Relaxed structures from a DFT study of the reaction C2H5* + H* → C2H6(g) (recombinative desorption) at two bonded surface atoms (Ga-C2H5 and As-H) on otherwise clean GaAs(111)A-2×2

They can include metastable forms and reference structures, such as a clean host or a free molecule. Learned potentials proposed many of the starting structures, and made any amorphous part.

A slab (As48C2Ga45H15), relaxed in r2SCAN+rVV10 with the first 33 atoms held:
110
Lattice="13.834 0 0 6.917 11.9806 0 0 0 30" pbc="T T F"
H 6.917 0 6
H 3.458 1.997 6
H 10.375 1.997 6
H 13.834 3.994 6
H 3.459 5.99 6
H 10.376 5.99 6
H 6.917 7.987 6
H 10.376 9.984 6
H 17.293 9.984 6
As 0 0 7.53
As 6.917 0 7.53
As 3.458 1.997 7.53
As 10.375 1.997 7.53
As 6.917 3.994 7.53
As 13.834 3.994 7.53
As 3.459 5.99 7.53
As 10.376 5.99 7.53
As 6.917 7.987 7.53
As 13.834 7.987 7.53
As 10.376 9.984 7.53
As 17.293 9.984 7.53
Ga 2.306 0 8.345
Ga 9.223 0 8.345
Ga 5.764 1.997 8.345
Ga 12.681 1.997 8.345
Ga 2.306 3.994 8.345
Ga 9.223 3.994 8.345
Ga 5.764 5.99 8.345
Ga 12.681 5.99 8.345
Ga 9.223 7.987 8.345
Ga 16.14 7.987 8.345
Ga 5.764 9.984 8.345
Ga 12.681 9.984 8.345
As 2.359 -0.001 10.795
As 9.221 0.001 10.767
As 5.73 1.951 10.792
As 12.653 2.044 10.794
As 9.277 3.995 10.795
As 16.139 3.995 10.767
As 5.739 6.035 10.796
As 12.655 5.951 10.791
As 9.223 7.987 10.768
As 16.195 7.989 10.796
As 5.739 9.932 10.792
As 12.652 10.029 10.795
Ga 1.142 1.98 11.561
Ga 8.053 2.015 11.554
Ga 4.628 3.995 11.57
Ga 8.062 5.974 11.573
Ga 14.977 6.009 11.562
Ga 11.545 7.988 11.575
Ga 8.061 9.998 11.567
Ga 14.974 9.968 11.564
Ga 18.467 11.974 11.554
Ga 11.534 4.002 11.713
Ga 4.613 7.984 11.722
Ga 11.528 11.979 11.722
As 1.163 2.011 14.016
As 8.053 1.986 14.005
As 4.606 3.993 14.022
As 8.086 6.004 14.026
As 14.995 5.982 14.015
As 11.5 7.965 14.025
As 8.079 9.964 14.023
As 14.986 9.997 14.019
As 18.434 11.966 14.009
As 11.537 4.013 14.128
As 4.613 7.982 14.141
As 11.523 11.977 14.14
Ga 10.359 1.988 14.798
Ga 6.929 4.005 14.82
Ga 13.82 7.986 14.795
Ga 6.923 11.979 14.789
Ga 6.934 0 14.929
Ga 3.45 2.02 14.924
Ga 13.866 3.996 14.919
Ga 3.446 5.964 14.928
Ga 6.941 7.979 14.934
Ga 10.37 9.951 14.928
Ga 17.273 9.996 14.915
Ga 10.353 5.992 14.986
As 10.402 2.152 17.254
As 6.897 4.002 17.284
As 13.816 7.985 17.294
As 6.947 11.922 17.3
As 7.173 0.033 17.416
As 3.281 2.259 17.41
As 14.182 4.047 17.405
As 17.133 5.756 17.415
As 10.222 6.244 17.422
As 7.208 7.966 17.424
Ga 16.282 7.988 17.44
As 10.236 9.724 17.418
Ga 5.66 9.783 17.449
Ga 12.597 10.139 17.446
As 17.145 10.222 17.404
Ga 9.439 11.975 17.439
Ga 5.645 1.886 17.46
Ga 12.791 2.117 17.472
Ga 12.557 5.826 17.469
Ga 5.663 6.122 17.455
H 9.962 0.81 17.788
Ga 9.235 4.14 18.192
C 9.103 3.995 20.164
H 8.648 3.033 20.414
H 7.276 5.158 20.393
H 8.745 6.12 20.495
H 10.124 3.979 20.56
C 8.308 5.154 20.759
H 8.26 5.101 21.851
